Simulation summary

DFT-PBEsol gives InGa2BAs4 (R3m) (-1.6% biaxial strain in the (0001) plane) a D(E) averaged from about 0.2 eV below to about 0.2 eV above EF of 0.038 states/eV per atom, an elastic strain energy of 5.286 meV per atom and a mean in-plane stress σ∥ (positive = tensile) of -2.505 GPa.